filled beta-Mn-type Mo3Ni2N, neutral interstitial carbon atom, 24-atom cell, μi = μi(pure element) by DFT (r2SCAN) => formation energy 1.9 eV
La5Pb3Se (No. 193), neutral selenium self-interstitial, 36-atom cell, μi = μi(pure element) by hybrid DFT (HSE06) (remark: doubtful: it includes the strain energy of another functional's geometry) => formation energy -1.5 eV
Ca3Pd2 (No. 127), neutral calcium vacancy (4-fold site), 30-atom host supercell, Pd-rich regime by PET-OMat-S (machine-learned potential) => formation energy 0.3 eV
Ge3SSeTe (Cm), neutral Ge interstitial, 24-atom cell, from the pure elements by DFT (LDA) => formation energy 2.3 eV
Nb3In (No. 123), neutral niobium vacancy (14-fold site), 32-atom host supercell, Nb-rich regime by DFT-PBEsol => formation energy 3.0 eV
WPt5 (No. 155), neutral tungsten vacancy, 24-atom host supercell, W-rich regime by LAK (remark: doubtful: it includes the strain energy of another functional's geometry) => formation energy 1.0 eV
ZrPtIn5 (No. 123), neutral interstitial carbon atom, 28-atom cell, μi = μi(pure element) by TM (remark: doubtful: it includes the strain energy of another functional's geometry) => formation energy 2.8 eV
SnPt3Se8 (P2/m), neutral Pt vacancy (site 2 of 3), 24-atom cell, from the pure elements by r2SCAN+D3(BJ) (remark: doubtful: the cell, or its vacuum, may be too small for this result) => formation energy 3.7 eV
Ba2Ag4SnGe3 (No. 115), neutral silver vacancy (site 3 of 3), 40-atom cell, μi = μi(pure element) by rVV10 (remark: doubtful: it includes the strain energy of another functional's geometry) => formation energy 0.6 eV
Sc4Au3Ge (R-3m), neutral Au vacancy (next to 3 Au, 3 Ge and 8 Sc), 32-atom cell, from the pure elements by hybrid DFT (HSE06) (remark: doubtful: it includes the strain energy of another functional's geometry) => formation energy 1.6 eV
BaPdP (No. 198), neutral interstitial carbon atom, 24-atom cell, μi = μi(pure element) by DFT-PBEsol => formation energy 2.7 eV
HfWRuC (No. 187), neutral tungsten self-interstitial, 32-atom cell, μi = μi(pure element) by PET-MAD-S 1.6 (machine-learned potential) => formation energy 1.8 eV
Zn2V3MnO8 (C2/m), neutral O vacancy (site 3 of 3), 28-atom cell, from the pure elements by hybrid DFT (HSE06) (remark: doubtful: it includes the strain energy of another functional's geometry) => formation energy 4.9 eV
CaNiSi3 (I4mm), neutral Ni vacancy, 25-atom cell, from the pure elements by DFT (r2SCAN) => formation energy 2.6 eV
Sr2PtI (No. 11), neutral iodine vacancy, 32-atom cell, μi = μi(pure element) by DFT-PBEsol => formation energy 3.3 eV
Pt3AuAs8 (No. 148), neutral arsenic vacancy (next to 1 As, 1 Au and 2 Pt), 24-atom cell, μi = μi(pure element) by DFT-PBEsol => formation energy 2.0 eV
In2Ga2PAs3 (No. 6), neutral arsenic-on-indium antisite (site 2 of 4), 32-atom cell, μi = μi(pure element) by hybrid DFT (HSE06) (remark: doubtful: it includes the strain energy of another functional's geometry) => formation energy 2.2 eV
NbW2Mo5 (I4/mmm), neutral Nb-on-W antisite, 32-atom cell, from the pure elements by hybrid DFT (HSE06) (remark: doubtful: it includes the strain energy of another functional's geometry) => formation energy -0.4 eV
MgFeSn2O6 (No. 146), neutral tin-on-iron antisite, 40-atom cell, μi = μi(pure element) by DFT-PBEsol => formation energy 0.5 eV
Sn4Si4C5Ge3 (No. 1), neutral silicon vacancy (site 1 of 4), 32-atom cell, μi = μi(pure element) by hybrid DFT (HSE06) (remark: doubtful: it includes the strain energy of another functional's geometry) => formation energy -0.6 eV
Hf2Zr2MoC5 (No. 160), neutral carbon vacancy (site 1 of 5), 30-atom cell, μi = μi(pure element) by r2SCAN+SOC (remark: doubtful: it includes the strain energy of another functional's geometry) => formation energy 1.3 eV
HfSbTe (No. 12), neutral tellurium vacancy, 30-atom cell, μi = μi(pure element) by hybrid DFT (HSE06) (remark: doubtful: it includes the strain energy of another functional's geometry) => formation energy 2.9 eV
FePd2Ni5 (No. 55), neutral nickel-on-iron antisite, 32-atom cell, μi = μi(pure element) by PET-OMat-S (machine-learned potential) => formation energy 0.4 eV
Sr5Bi3O (No. 69), neutral strontium vacancy (site 3 of 3), 36-atom cell, μi = μi(pure element) by DFT-PBEsol => formation energy 3.0 eV